Mg4P6N12Te in P1
functional: DFT (r2SCAN)
density: 3.30 g/cm³
energy above competing phases: 148 meV/atom
cohesive energy: 4.59 eV/atom

GeW2O6 in P42/mnm
functional: r2SCAN+U
density: 9.15 g/cm³
energy above competing phases: 14 meV/atom